Computed values

SnHgAg₂S₄ in I4̄2m, tetragonal by PET-OMat-S (machine-learned potential) => heat of formation -0.23 eV per atom